{"compound": "Ge3H12GaN", "space_group": "R3m", "method": "rVV10", "formation energy from the elements [eV/atom]": 0.11}
{"compound": "NbMoNiAl intermetallic", "space_group": "F-43m", "method": "r2SCAN meta-GGA", "formation energy from the elements [eV/atom]": -0.14}
{"compound": "HfAgNiAl intermetallic", "space_group": "P6_3mc", "method": "MACE-MPA-0 (machine-learned potential)", "formation energy from the elements [eV/atom]": -0.33}
{"compound": "NbNiCuIn intermetallic", "space_group": "F-43m", "method": "r2SCAN meta-GGA", "formation energy from the elements [eV/atom]": -0.08}
{"compound": "ZnNiO2", "space_group": "Pmmm", "method": "r2SCAN meta-GGA", "formation energy from the elements [eV/atom]": -1.34}
{"compound": "NiCu intermetallic", "space_group": "R-3m", "method": "r2SCAN meta-GGA", "formation energy from the elements [eV/atom]": 0.03}
{"compound": "PtNi7 intermetallic", "space_group": "Fm-3m", "method": "AM05", "formation energy from the elements [eV/atom]": -0.02}
{"compound": "strontium thallium gallium phosphide SrTlGaP2", "space_group": "C2/m", "method": "DFT-LDA", "remark": "doubtful: it includes the strain energy of another functional's geometry", "formation energy from the elements [eV/atom]": -0.54}
{"compound": "cesium silver chloride Cs5AgCl4", "space_group": "I4/mmm", "method": "PBEsol+D3(BJ)", "formation energy from the elements [eV/atom]": -1.62}
{"compound": "ordered CdSe0.125Te0.875", "space_group": "P-42m", "method": "DFT (PBEsol)", "formation energy from the elements [eV/atom]": -0.40}
{"compound": "InGa5N5Sb", "space_group": "P3m1", "method": "PET-OMat-S (machine-learned potential)", "formation energy from the elements [eV/atom]": -0.22}
{"compound": "Ga2Al2PSb2As", "space_group": "C2", "method": "DFT (PBEsol)", "formation energy from the elements [eV/atom]": -0.25}